[GGA-PBEsol] pyrochlore Mn2Sb2O7, neutral Mn-site vacancy, 44-atom cell (remark: not the ground state): average outward displacement of the defect's nearest neighbors = 0.544 Å, maximum atomic displacement in the host lattice = 0.557 Å
[r²SCAN] Ba4AsSe2 [P21/m], neutral As-site vacancy, 28-atom cell: average outward displacement of the defect's nearest neighbors = 0.114 Å, maximum atomic displacement in the host lattice = 0.284 Å